compound  case  method  remark  lg(r/s⁻¹) per free surface site, gas → TS, 1 Torr, 200 °C  lg(r/s⁻¹) per free surface site, gas → TS, 1 Torr, 300 °C  lg(r/s⁻¹) per free surface site, gas → TS, 1 Torr, 400 °C  log10 k<sub>ads</sub>→TS (k in s⁻¹) at 100 °C  log10 k<sub>ads</sub>→TS (k in s⁻¹) at 200 °C  log10 k<sub>ads</sub>→TS (k in s⁻¹) at 300 °C
hydroxylated α-cristobalite SiO<sub>2</sub>(101) with 4.9 single silanols per nm²  reaction O-MoCl4* + H2O2 → O-MoCl3(OOH)* + HCl (co-reactant's ligand exchange; following O-H* + MoCl5 → O-MoCl4* + HCl; the grafted Mo is bonded to one O of the surface), 1.63 nm² cell  transition-state theory on r2SCAN+rVV10  this method missed its lab check on barriers; a lower path may exist; the products lie above the transition state; the saddle may be that of another motion  4.9  4.3  3.9  3.6  5.8  7.2